DFT results

DFT (PBEsol) predicts that substitutional Al on the Co site (site 3 of 3) in Co3TeO6 (R3) (1 in 12) (remark: not the ground state) has a density of electronic states g(E) within roughly 0.4 eV on either side of the Fermi level of 0.780 states/eV per atom.
r2SCAN meta-GGA predicts that the neutral Al self-interstitial in BaAgAlH6 (barium silver aluminum hydride) (F-43m) (36-atom cell) has a density of electronic states g(E) within roughly 0.4 eV on either side of the Fermi level of 0.070 states/eV per atom.
DFT (PBEsol) gives substitutional S on the N site in Ti4ZnInN2 (titanium zinc indium nitride) (P-6m2) (1 in 8) a density of electronic states g(E) within roughly 0.4 eV on either side of the Fermi level of 0.497 states/eV per atom.
DFT (PBEsol) gives La3UAs4 (lanthanum uranium arsenide) (Pm-3m) a density of electronic states g(E) within roughly 0.4 eV on either side of the Fermi level of 1.005 states/eV per atom, an electron spin polarization in an energy window around EF of 78.37 %, a GH of 43.85 GPa, a polycrystalline Young's modulus (Hill) of 110.1 GPa, a frequency of the highest optical mode at Γ in the computed cell of 184.3 cm⁻¹ and a maximum site-projected spin moment of 2.206 μ_B.
HSE06 hybrid DFT gives a neutral C-on-N antisite defect in Ta2CN (P-6m2) (32-atom cell) a density of electronic states g(E) within roughly 0.4 eV on either side of the Fermi level of 0.445 states/eV per atom.
DFT (PBEsol) predicts that Ti5Pd6Al intermetallic (Immm) has a density of electronic states g(E) within roughly 0.4 eV on either side of the Fermi level of 1.033 states/eV per atom.
WC predicts that FeAl2Cd4 intermetallic (C2/m) has a density of electronic states g(E) within roughly 0.4 eV on either side of the Fermi level of 0.509 states/eV per atom, an electron spin polarization in an energy window around EF of -33.91 % and a maximum site-projected spin moment of 1.426 μ_B.
r²SCAN+D3(BJ) predicts that substitutional Ir on the Rh site (13-fold site) in YSc2Rh3 intermetallic (P4/mmm) (1 in 12) has a density of electronic states g(E) within roughly 0.4 eV on either side of the Fermi level of 0.396 states/eV per atom.